{"formula": "half-Heusler LiMgSb", "xc": "PET-OMAD-S (machine-learned potential)", "mean atomic volume [Å³ per atom]": 23.9}
{"formula": "tetragonal Ba2Mn3As2O2", "sg": "I-4m2, #119", "xc": "SOGGA", "ΔHf [eV per atom]": -1.28}
{"formula": "trigonal CaLi2As2", "sg": "P-3m1, #164", "case": "lattice parameters set to CaCu2As2 values", "xc": "HSE12", "density of states N(E) averaged over approximately EF ± 0.2 eV [states/eV per atom]": 0.522}
{"formula": "Mg3Ga3Si2TaO14", "sg": "P321", "xc": "r²SCAN", "lowest zone-centre optic mode frequency (negative when imaginary) [cm-1]": -153.8, "⟨ε∞⟩": 3.317, "static refractive index n(0) averaged over directions": 1.821, "Δn (ne − no)": 0.078}
{"formula": "Sr2Se3", "sg": "I41md", "case": "on the lattice of Ba2Se3", "xc": "r²SCAN", "calculated direct gap Eg,dir [eV]": 0.915}
{"formula": "tetragonal Mg4SSe2Te", "sg": "P-4m2, #115", "xc": "PBEsol", "static refractive index n(0) averaged over directions": 2.213, "Δn (ne − no)": 0.002}
{"formula": "Ta4CN", "sg": "P-3m1", "xc": "HSE06", "single-crystal elastic constant C33 [GPa]": 507.4, "single-crystal elastic constant C44 [GPa]": 143.1, "isotropic Poisson ratio (VRH)": 0.284, "longitudinal sound speed in the polycrystalline material [km/s]": 5.596, "shear sound speed (polycrystalline) [km/s]": 3.073, "elastic Debye temperature θD [K]": 428.4}
{"formula": "orthorhombic Cs2GeP2", "sg": "Ibam, #72", "xc": "LDA", "mean atomic volume [Å³ per atom]": 31.8}